When Mg2SnGeN4 (space group Pmn21) is calculated with HSE06, the calculated Eg is 2.73 eV.
We ran r²SCAN+rVV10 on Y6IrBi2 (space group P-62m) and found that its calculated Eg is 0.00 eV.
When Cs2U3O8(TeO3)2 (space group P-1) is calculated with HSE06, the calculated Eg is 3.95 eV.
When Rb3AgMn2Cl9 (space group P-3m1) is calculated with HSE06, the calculated Eg is 0.00 eV.